Within r2SCAN, Ta2Mo4BC3 (space group Amm2, no. 38) is found to have a mean nearest-neighbour (NN) separation for carbon of 2.263 Å.